Simulation summary

* GaN(0001), with three Cl for every four top Ga atoms, etch step *GaCl2 + HF(g) → *GaCl2-F + H (on 1 N) (HF splitting its H-F bond), surface area of 1.05 nm² per cell: r²SCAN+rVV10 (remark: the polar slab has an unscreened field; the saddle covers only a later part of the step) Ga-F separation at the saddle point (bond formed in the reaction) 1.87 Å, interatomic F-H distance in the activated complex (bond cleaved by the reaction) 1.18 Å, lower bound for the TS imaginary mode (magnitude) 808 cm^-1